DFT results

Pb5CdSe3Te3 (P1), neutral Se-on-Te antisite (next to 1 Cd and 5 Pb), 24-atom cell, from the pure elements
functional: PET-OMat-S (machine-learned potential)
formation energy E_f: -0.28 eV

cubic BAs
functional: HSE12s
calculated width of the largest electronic gap close to E_F: 1.784 eV
calculated electronic gap between occupied and empty levels: 1.784 eV
measured: band gap = 1.8 eV (approximate value)